optB88-vdW//rev-vdW-DF2 run on reaction Mo((CH3)3CN)2(N(CH3)2)2* → Mo((CH3)3CN)2(CH3NCH2)(N(CH3)2)* + H* on Mo(321) precovered with 1.8 (CH3)3CN per nm², supercell area of 1.67 nm² (remark: the same calculation in rev-vdW-DF2 missed its lab check on clean surfaces' barriers; the clean surface's value is doubtful) finished: ΔΔE_TS (covered − clean, each vs. gas phase) = 0.95 eV
LC-ωPBE-D3(BJ)/SMD//B3LYP-D4 run on Y–O bond cleavage in YF₂(H₂O)-OY(OH)₂(H₂O) (a cluster model of Y₂O₃) by HCl in aqueous solution, 3 additional H2O treated explicitly, pre-associated etchant at 1 mol dm⁻³, initial addition of the new group to the metal as an alternative to the lowest route found (remark: this method missed its lab check; the metal has fewer neighbors than in many solids, so may react far more easily than its film; the metal may hold too few waters; ωB97M-V's barriers on metals are below measured ones; forms with a further bridge, which can be much lower, were left out) finished: free energy of activation ΔG_act (25 °C, max. rise from reactants or any prior minimum) = 50.9 kJ mol⁻¹
LDA on PBEsol geometries run on Al₂La (No. 227), randomly placed Al vacancies, c = 5.9/100 per lattice site, or 9% relative to Al sites only finished: N(EF) = 0.58 states/(eV atom)
TASK run on O-vacancy defect near the interface between HfO₂ and GaN(0001), 3.3 Å inside the a-HfO₂ layer, measured from interface 1 with the Ga-face (0001) of GaN, site bonded to 4 Hf atoms (remark: one site in one model; one charge is only metastable; not converged with the cell's size; the same calculation in HSE06 missed its lab check) finished: thermodynamic charge-state transition energy (-1/-2) from the valence band top of GaN = 3.16 eV
HSE06 run on magnesium oxide (MgO), Al-Li pair (Al_Mg–Li_Mg), ground-state configuration in each charge state (remark: not checked against measurements) finished: (+1/0) level relative to the valence band maximum = 0.06 eV, pressure dependence of the (+1/0) level above EV, d(ET − EV)/dP = -9 meV/GPa, pressure coefficient of the (+1/0) transition level relative to the conduction band, as depth below the CBM = 73 meV/GPa
RPBE//rev-vdW-DF2 run on HCOO adsorbed on Ru(0001) precovered with 1.9 chd per nm², 1.59 nm² cell, chd: 1,3-cyclohexadiene (remark: the same calculation in rev-vdW-DF2 missed its lab check on clean surfaces) finished: ΔEf (vs. H₂O(g), CH₄(g), H₂(g)) = 1.69 eV
HISS run on near-interface Si dangling-bond defect backed by one Si and two O in SiO₂ on Si(111), 1.4 Å into the amorphous SiO2 from interface 1, total charge 0, reaction: Si• + HCl → Si-Cl + H (remark: one path at one site in one model; the released atom ends up bonded, not free; an end point may not be fully relaxed; more than one step, with one saddle converged; not checked against measurements) finished: reverse reaction barrier = 1.68 eV
HSE06 run on wurtzite GaN (P63mc), interstitial Ir, charge 0, spin 1/2, about Cs symmetry, nucleus: Ga with 4 N at 1.91 to 1.96 Å, 4.28 Å from the atom with the most spin (remark: the isotropic part lacks core polarization) finished: ⁶⁹Ga isotropic hyperfine coupling = -11.5 MHz, b(⁶⁹Ga) (axial hf term, A∥ = a + 2b) = -0.46 MHz
r2SCAN+rVV10 run on amorphous phase of LaAlO₃, reaction La-O + CH3OH → La-OCH3 + H-O of one molecule with one La-O bond, at a typical 2.68 Å La–O bond (attacked La with CN = 6 to O, leaving O bound to 1 Al + 3 La, angles 92°, 100° and 141° to the bond), at the saddle point (remark: a learned potential made the glass; other bonds change too; the attacked bond doesn't fully break) finished: wavenumber of the imaginary mode with the remaining glass immobilised = 784 cm⁻¹, La···O separation of the attacked centre and the leaving atom = 2.63 Å, La–O distance (attacked atom to the molecule's O) = 2.44 Å, O(molecule)–H(transferred) distance = 1.13 Å, d(O_leaving–H_transferred) = 1.40 Å
r2SCAN run on AlP (F-43m) with Mg on 6.25% of the Al sites (1.5×10²¹ cm⁻³), periodic array of neutral dopants, at the undoped r2SCAN lattice (remark: the same calculation in HSE06 missed its lab check) finished: change in conductivity effective mass on including SOC (pristine host, rigid-band model, same hole density) = 3 %
PBEsol run on polar orthorhombic (Pca21) Hf0.25Zr0.75O2 with Ga on 6.25% of the cation sites and compensating vacancies on 1.56% of the O sites, stress-free, one quasi-random Zr23Hf7Ga2O63 cell finished: direction-averaged clamped-strain static permittivity = 27.9, static dielectric constant along the long a axis at fixed strain = 22.1, static dielectric constant along b at fixed strain = 28.4, clamped static relative permittivity along the polar axis c = 33.2
PBEsol on HSE06 geometries run on monoclinic hafnium oxide, F-Nb pair (F_O–Nb_Hf), charge 0, spin 1, on the O site with 3 Hf at a mean 2.08 Å, about C1 symmetry, nucleus: F with 2 Hf at 2.12 to 2.23 Å and 1 Nb at 2.22 Å, part of the defect, 2.22 Å from the atom with the most spin finished: atomic spin population (Voronoi partitioning) = 0.061 electrons
r2SCAN+rVV10//rev-vdW-DF2 run on reaction Al(C2H5)* + H* → Al* + C2H6* on Al-terminated D023-ZrAl3(110) (remark: the same calculation in rev-vdW-DF2 missed its lab check) finished: ETS − EIS, with the reactants adsorbed separately as the initial state = 1.92 eV
HSE06 on r2SCAN+rVV10 geometries run on antipolar orthorhombic (Pbca) HfO₂ co-doped with 12.5 cat.% Sc and 6.25 cat.% W, no applied stress, one SQS realization with cell contents Hf₂₆Sc₄W₂O₆₄ (remark: not checked against measurements) finished: calculated band gap Eg (counting any defect levels) = 3.67 eV
rev-vdW-DF2 run on the reaction Cu(hfac)(cod)* → Cu(hfac)* + cod* on Al-terminated θ-CuAl2(001) precovered with 21.9 Cu per nm², 1.83 nm² cell, cod: 1,5-cyclooctadiene, hfac: hexafluoroacetylacetonate (remark: this method missed its lab check on clean surfaces' barriers; the barrier may be far too high, as the path may not begin at the reactant's lowest pose; counts from the reactant's rearranged layer; the top may be too high, as its layer is in a higher form than the reactant's; the layer is metastable; only an estimate, as no saddle converged) finished: transition-state level on the energy profile, with the gas-phase reactant as zero = -1.65 eV
PBEsol on HSE06 geometries run on rutile tin dioxide, N-Zn pair (N_O–Zn_Sn), charge -2, spin 1/2, about C2v symmetry, nucleus: O with 3 Sn at 2.02 to 2.10 Å, 2.7 Å from the atom with the most spin finished: isotropic part of the ¹⁷O hyperfine tensor = 9.13 MHz, anisotropic ¹⁷O hyperfine coupling constant b (A∥ = a + 2b) = -1.86 MHz, ¹⁷O quadrupole coupling constant = 5.86 MHz, atomic spin population (Voronoi partitioning) = 0.004 electrons